DFT results

hybrid DFT (HSE06) gives a N dopant on an O site next to a Si dopant on an In site in bixbyite In2O3 (charge +1, spin 1/2, on the In site with 6 O at a mean 2.19 Å, about C1 symmetry, nucleus: In with 1 N at 2.12 Å and 4 O at 2.17 to 2.22 Å, 2.12 Å from the atom with the most spin) (remark: this charge is never the stable one; the sign means little, as η is near 1) a quadrupole coupling eQVzz/h of ¹¹⁵In of 305 MHz and a field-gradient asymmetry η of 0.98.